Q: What does r2SCAN give for Nb9Pt4Ge (I4/mcm)?
A: The partial DOS of Nb 4d states at EF per eV and Nb atom is 0.94, the partial DOS of Pt 5d states at EF per eV and Pt atom is 0.36, the partial DOS of Ge 4s states at EF per eV and Ge atom is 0.016 and the partial DOS of Ge 4p states at EF per eV and Ge atom is 0.076.

Task: estimate the r2SCAN+U result for orthorhombic NiCO3 (Pna2_1).
Answer: spacing between the uppermost valence band and the next one of like spin 0.02 eV